Computed values

Si3B3O9N [P-6c2] by r2SCAN → formation energy -2.58 eV per atom